Simulation summary

Calculations on the reaction Ta(CH3CH(CH2)CH3)Cl4* + H* → TaCl4* + CH3CH(CH3)CH3* on Al-terminated Al3Ta(110) with harmonic transition-state theory on r²SCAN+rVV10//rev-vdW-DF2 (remark: the same calculation in rev-vdW-DF2 missed its lab check on barriers; a lower minimum lies just before the saddle) yield a log10 of the forward rate constant in s⁻¹ at 200 °C, per site at unit coverages of 10.4, a log10 of the forward rate constant in s⁻¹ at 300 °C, per site at unit coverages of 10.8 and a log10 of the forward rate constant in s⁻¹ at 400 °C, per site at unit coverages of 11.1.
Calculations on the aqueous conversion of [Sb(C6H6O7)(OH)] (distorted seesaw, singlet, ligand bound by 1 alcohol O and 2 carboxyl O, protonated at carboxyl O ×2) to [Sb(C6H6O7)(OH)(H2O)] (seesaw, singlet, ligand bound by 1 alcohol O and 1 carboxyl O, protonated at carboxyl O ×2) (balanced by liquid water; ligand, in any protonation state: citrate) with r²SCAN-D4/SMD//B3LYP-D4 with no outer waters (remark: not checked against measurements) yield a change in standard Gibbs free energy at 25 °C of 8.3 kJ mol⁻¹.
With r²SCAN ΔSCF on r²SCAN+rVV10 geometries, we obtain for a C atom (bonded to 3 H and C; one of 3 alike) of intact adsorbed (2,4-dimethylpentadienyl)(ethylcyclopentadienyl)ruthenium on bare Mo(110) (coverage 0.89 per nm²) (remark: not checked against measurements; partly dissociated, with a bond stretched by over 18%; the hole is probably overscreened in this small cell; a charge-transfer final state, so the main line may lie higher) a core-level C 1s binding-energy shift (relative to C bonded to 3 H and C in gaseous Ru(EtCp)(dmpd), 1.52 Å from its heavy neighbour, after adding the adsorbate-free surface's work function) of 0.34 eV and a final-state (screening) part of the C 1s shift (relative to C bonded to 3 H and C in gaseous Ru(EtCp)(dmpd), 1.52 Å from its heavy neighbour, after adding the adsorbate-free surface's work function) of -1.13 eV.
With DFT (r2SCAN), we obtain for Zn on Si's site next to interstitial H in diamond cubic Si (space group Fd-3m) (charge -1, Cs symmetry, local vibrational mode: the highest of 2, mainly a stretch of Si-H) (remark: rough, as the stretch pulls hard on its neighbours) a harmonic vibrational frequency of 2217 1/cm, a harmonic vibrational frequency (64-site supercell, single k-point) of 2151 1/cm, a harmonic frequency with the defect's H replaced by D of 1586 1/cm and a harmonic frequency with one ²⁸Si atom 1.50 Å from the defect's H replaced by ³⁰Si of 2216 1/cm.
Calculations on an unsupported 6-cation-layer ZrO2 (001) slab cleaved from the centrosymmetric orthorhombic Pbcn phase (indexed with a = 5.0 Å, b = 5.6 Å, c = 5.2 Å, coverage of 2 H2O per 28 Å² on each surface) with one-shot HSE06 on r²SCAN+rVV10 orbitals and geometries (remark: this method missed its lab check; the Pbcn crystal isn't quite a minimum; it may have no barrier to the lower form; sensitive to the arrangement of H; only metastable; the k-mesh can miss a band edge) yield an ionisation energy I from bulk Ev (mean of top and bottom faces) of 7.62 eV.
With scalar-relativistic r²SCAN, we obtain for an isolated neutral F–Sc atom pair (Φ = V/VC, with VC the bare-nucleus Coulomb repulsion, lowest electronic state found) (remark: not checked against measurements) a screening function at r = 0.4 Å of 0.127, a screening function at r = 0.45 Å of 0.106, a screening function at r = 0.5 Å of 0.0867, a screening function at r = 0.6 Å of 0.0558, a screening function at r = 0.7 Å of 0.0359 and a screening function at r = 0.8 Å of 0.0235.
With DFT (r2SCAN), we obtain for wurtzite Al0.75Sc0.25N with La on 2.08% of the cation sites (stress-free, one quasi-random Al35Sc12LaN48 cell, single domain) (remark: not checked against measurements) an e33 of 2.15 C/m2, an e31 of -0.67 C/m2, an e15 of -0.32 C/m2 and a piezoelectric modulus e31,f of a laterally clamped film of -1.73 C/m2.
Calculations on silicon–chlorine bond hydrolysis in SiH3-Cl by liquid water (extra explicit H2O: 3, medium: pure water, mechanism: associative) with B3LYP-D4/C-PCM (remark: this method missed its lab check) yield an increase in Gibbs energy at 25 °C across the pair of points setting the barrier in ωB97M-V of 24.8 kJ mol⁻¹.